Computed values

crystal; system; theory; remark; initial-state chemical shift of the In 1s binding energy from its mean in the defect-free film [eV]; defect-induced initial-state shift in the In 1s binding energy of the same atom [eV]
amorphous InGaZnO4 (a-InGaZnO4); "In atom (bonded to 4 O; to 5 O without the defect; 2.82 Å from the defect) at an O vacancy holding two H (charge +2; as one H on metal and a hydroxyl; the missing O was bonded to 2 In, 1 Ga and 1 Zn; nearest metals In at 2.0 Å, Zn at 2.1 Å, Ga at 2.3 Å, In at 2.8 Å and Zn at 3.2 Å)"; r2SCAN; "not checked against measurements; a learned potential made the glass; without the cell's charged background, about 0.2 eV higher per unit of positive charge; with the core hole its sign may differ"; 0.01; 0.42